At the r2SCAN0 level, CaO12Sr3Zr4 (space group P-42m, tetragonal) (remark: doubtful: it includes the strain energy of another functional's geometry) shows an energy of mixing from SrZrO3 and CaZrO3 in the I4/mcm structure of 2.825 meV/atom.